amorphous oxide of Ga and Zn in the atomic ratio 1:1, Ga atom (bonded to 4 O; 3.87 Å from the defect) at an O vacancy holding two H (charge 0; as two H on metals; the missing O was bonded to 2 Ga and 1 Zn; nearest metals Ga at 1.8 Å, Zn at 2.0 Å, Zn at 3.0 Å, Zn at 3.1 Å and Ga at 3.2 Å)
functional: DFT (r2SCAN)
remark: such values missed their lab check; a learned potential made the glass; includes a lasting rearrangement of the glass
gallium-71 quadrupolar coupling C_Q: 12.8 MHz
quadrupole asymmetry parameter η: 0.74

rutile MgF2 (P42/mnm), Pt interstitial (Pt_i)
functional: DD-RSH-CAM
remark: a lower state may be missing; spin-orbit coupling matters here, and is left out; less sure for a partly filled d or f shell; the carriers may be the host's own; a charge may not be stable; the host's gap may be too wide; this method missed its lab check
(+4/+3) level relative to the valence band maximum: 4.07 eV
(+4/+3) level's depth below the conduction band minimum: 10.14 eV

LaF3(0001) slab, ligand transfer F* + Ga(CH3)3 → CH3* + GaF(CH3)2, which hands CH3 to a top La atom (originally bonded to 9 F), 1.33 nm² surface cell
functional: RPBE//r2SCAN+rVV10
remark: not checked against measurements
adsorption energy before reaction (negative if bound): 0.22 eV
E(adsorbed products) − E(separated reactants): 1.74 eV

3.0×10²¹ cm⁻³ Cd-doped SiC (polytype 4H, P63mc, Si-site dopant fraction 6.25%), ordered neutral h-site dopants, 4 C neighbors, undoped-host lattice (r2SCAN), site sym. 3m, w/o SOC
functional: DFT (r2SCAN)
remark: not checked against measurements; another form is close in energy, and other methods may prefer it; the valence band edge is ill-defined
energy of the lowest majority-spin VBM-derived level relative to the undoped VBM: -0.242 eV
spectral weight carried by the lowest level split from the top of the valence band, for majority spin: 67 %
ΔE_VBM (doped − undoped, 2nd-lowest sublevel, maj. spin): 0.894 eV
VBM spectral weight in the second lowest of its split levels (majority spin): 21 %

alpha-cristobalite SiO2 (101) surface carrying 4.9 × 10¹⁴ single silanols/cm², band of the O-H stretch of weakly hydrogen-bonded OH bonded to Si (the lower in wavenumber of 2 such; 2 modes per cell) at the reacting site before the step O-H* + HfCp(NMe2)3 → O-Hf(C5H5)(NMe2)2* + HNMe2, cell area 1.6 nm²
functional: DFT (PBEsol)
avg. bond length (stretching bonds): 0.985 Å

clean AlN(000-1) surface with aluminum adatoms in a (2×2) arrangement, reaction Al(CH3)3(g) → Al(CH3)2* + CH3* (dissociative adsorption; Al(CH3)2 goes to the N rest atom and CH3 to the Al adatom) at an adatom and the nearest rest atom (bare Al and bare N), 1.00 nm² surface cell
functional: rev-vdW-DF2//r2SCAN+rVV10
remark: not checked against measurements
adsorption energy before reaction (negative if bound): -3.13 eV

RuAl intermetallic (Pm-3m), Ar on Ru's site near Ru on Al's site
functional: RPBE + defect scattering theory
remark: not checked against measurements; it's magnetic in only some functionals
Δρ0/c in the dilute limit: 17.3 μΩ cm per at.%

reaction Hf(N(CH3)2)4(NH2)* → Hf(N(CH3)2)4(NH)* + H* on Hf/N-terminated HfN(100)
functional: RPBE//rev-vdW-DF2
remark: this method puts whole depositions too far uphill
ΔE of reaction with adsorbates at infinite separation: -0.71 eV

gas-phase dissociative electron attachment e⁻ + Ta(CH2SiMe3)Cl4 → Ta(CH2SiMe3)Cl3⁻ + Cl
functional: PBE0-D3(BJ)//ωB97X-D3(BJ)
remark: not checked against measurements; a ground state's spin is unsure
thermochemical threshold at 0 K: 2.52 eV

zinc atom replacing aluminum at the Σ3 [1-10](111) symmetric tilt grain boundary in NiAl of CsCl type, one segregated atom for every 0.57 nm² of boundary
functional: RPBE
remark: not checked against measurements
energy change on moving the solute from a substitutional site in bulk NiAl to the most stable segregation site: 0.03 eV

Re-segregated Mo(110)/wz-AlN(000-1) coincidence interface, N-terminated, substituting on the most compressed Mo site, one solute atom per 0.84 nm², matched at 6:5 surface cells, rotated by 19.5°, AlN strained by 1.4% and -0.6%
functional: DFT (r2SCAN)
remark: not checked against measurements; an idealized interface, with no sites tried inside the AlN
impurity segregation energy with respect to the substitutional position in bulk Mo (negative = attractive): 0.40 eV

reaction Cu(Cp)* + O* → Cu(cyclo[CCHCHCHCH])* + OH* on Cu(111)
functional: harmonic transition-state theory on optB88-vdW//rev-vdW-DF2
remark: the same calculation in rev-vdW-DF2 missed its lab check on barriers; an adsorbate's ring lies on the surface, and has nearly left its metal
log10 of the reverse reaction rate per site in s⁻¹ at unit coverages and 300 °C: 6.4